Computed values

[DFT-PBEsol] PtIn2, (101)-cut slab, ≈11 Å thick, In → Al substitution at the outermost In sites: average nearest-neighbor distance ⟨d_NN⟩ = 2.642 Å, thickness d from the bottommost to the topmost atom = 8.381 Å, nearest-neighbor distance between a substituted site and the rest of the film = 2.484 Å